amorphous InGaZnO4 of low density (5.24 g/cm³), O atom (bonded to 1 In, 1 Ga and 1 Zn; 3.47 Å from the defect) at an O vacancy holding one H (charge -1; as H on metal; the missing O was bonded to 2 Ga and 2 Zn; nearest metals Ga at 1.8 Å, Zn at 2.5 Å, Ga at 2.9 Å, In at 3.3 Å and Zn at 3.5 Å)
functional: HSE06 on r2SCAN geometries
remark: such values missed their lab check; a learned potential made the glass; it may ionize in a larger cell; metals trap two of the electrons, and in HSE06 such forms are almost never as stable as charge +1; includes a lasting rearrangement of the glass
¹⁷O quadrupole coupling constant (C_Q): 4.74 MHz